First-principles data

Task: estimate the r2SCAN result for C2 Nb1 Ta2 W1 (space group Pm, No. 6).
Answer: ⟨d⟩ from the Nb site to its 3 NNs 2.186 Å